Simulation summary

Fe2Co3Ni3 (P-4m2) was studied in PET-OMat-S (machine-learned potential), where its E_form equals -0.04 eV atom⁻¹.
Within MACE-MPA-0 (machine-learned potential), Ta2TiC2Si (I4mm) is found to have an E_form of -0.42 eV atom⁻¹.
Within PET-OMat-S (machine-learned potential), TaZr (Pm-3m, #221) is found to have an E_form of 0.20 eV atom⁻¹.
Within DFT (PBE), AlGaInP3 (P3m1, #156) is found to have an E_form of -0.40 eV atom⁻¹.
Within DFT-LDA, AgMg (P3m1, #156) is found to have an E_form of -0.08 eV atom⁻¹. Experiment gives AgMg (Pm-3m) a formation enthalpy of -9.2 kcal/mol (298 K).
Within SevenNet-l3i5 (machine-learned potential), CsRbLu2Se4 (P1) is found to have an E_form of -1.71 eV atom⁻¹.
Within DFT (PBE), RuIrCo (Imm2) is found to have an E_form of 0.02 eV atom⁻¹.
Within rVV10, WHf5N6 (P4/mmm, #123) (remark: doubtful: it includes the strain energy of another functional's geometry) is found to have an E_form of -1.40 eV atom⁻¹.